Zn3S2Te (P63mc) by HSE -> a 4.006 Å, unit cell dimension c 19.69 Å, theoretical density 4.705 g/cm3, mean nearest-neighbour (NN) spacing 2.392 Å, minimum atomic pair distance r$_{min}$ 2.330 Å